iron palladium [I41/amd] by hybrid DFT (HSE06) -> DOS within ~0.2 eV of EF 0.657 states/eV per atom, spin polarisation of the electronic states near the Fermi level -65.39 %, largest local magnetic moment (spin contribution) 3.519 μ_B; vs measured: FePd (CuAu (L1_0) type, ordered, P4/mmm): ordered moment = 2.9 μB (for Fe, extrapolated to 0 K, neutron diffraction and magnetization)
CrAl2 [P6/mmm] by DFT (PBEsol) -> theoretical band gap Eg 0.0 eV
RhCu7 [Fm-3m] by DFT (PBEsol) -> DOS within ~0.2 eV of EF 0.466 states/eV per atom, modulus of rigidity (Hill average) 58.18 GPa, VRH-averaged elastic modulus E 157.7 GPa, C11 220.7 GPa, C12 162.6 GPa, C44 92.31 GPa
Ta4Cu2Ni [Cmmm] by HSEsol -> volume 15 Å³ per atom
germanium tetrafluoride [I-43m], at 6 GPa by HSE06+BSE -> binding energy of the lowest zero-momentum exciton 2.230 eV, energy of the lowest optically active exciton 6.122 eV, index of refraction at 589 nm (excitons included) 1.508
CaMgLa2 [Fm-3m] by r2SCAN+SOC -> formation energy per atom 0.0 eV/atom
KInSe [Cmcm] by hybrid DFT (HSE06) -> volume 30 Å³ per atom
TiW3 [P4/mmm] by AM05 -> volume 16 Å³ per atom